Calculated properties

fluorinated (001) surface of monoclinic HfO$_2$ with a bridging F coverage of 7.6 nm⁻², intact adsorbed CHF3, adsorbed at a surface density of 0.95 × 10¹⁴ per cm²; r2SCAN on r2SCAN+rVV10 geometries (remark: one of several forms of this termination; the surface is metastable, as it has a lower form); E$_{vac}$(with adsorbate) − E$_{vac}$(without adsorbate): -0.10 eV
fluorine-passivated Si(100)-2×1 surface with a single F on every dimer atom, intact adsorbed Ti(NMe2)4, adsorbed at a surface density of 0.85 × 10¹⁴ per cm²; r2SCAN on r2SCAN+rVV10 geometries (remark: partly dissociated, with a bond stretched by over 18%; at best metastable, as a reacted form is lower); E$_{vac}$(with adsorbate) − E$_{vac}$(without adsorbate): -1.72 eV
hydroxyl-free, siloxane-reconstructed α-quartz SiO$_2$(0001) surface, intact adsorbed AlMe2Cl, adsorbed at a surface density of 0.70 × 10¹⁴ per cm²; r2SCAN on r2SCAN+rVV10 geometries; E$_{vac}$(with adsorbate) − E$_{vac}$(without adsorbate): 0.49 eV